DFT results

| Crystal | Case | Method | Remark | E_seg relative to a substitutional site in bulk Ru (negative if bound) [eV] |
|---|---|---|---|---|
| copper impurity at the (112̄4)[11̄00] symmetric tilt boundary in hexagonal close-packed ruthenium | replacing Ru at the most open boundary site, coverage of one solute atom per 0.65 nm² | r2SCAN meta-GGA | this method missed its lab check | -0.60 |